First-principles data

## WMo3S7Se [P3m1], +2% biaxial strain in the (0001) plane
DFT (PBEsol) results
remark: doubtful: the gap is so narrow that the bands may be inverted
conduction-band effective mass: 0.62 m_0